Calculated properties

SiN* → N* + Si* on Mo(110) / r2SCAN+rVV10//rev-vdW-DF2 (remark: not checked against measurements) / reaction energy (each species adsorbed separately): -0.53 eV
Ru (0001), bare, reaction SiMe3(NHSiMe3) → C6H18NSi2* + H* (by C-H scission; SiMe3(NHSiMe3) = hexamethyldisilazane), 1.01 nm² cell / r2SCAN+rVV10 (remark: not checked against measurements) / reaction energy (from the separated reactants to the adsorbed products, with the surface annealed): -2.06 eV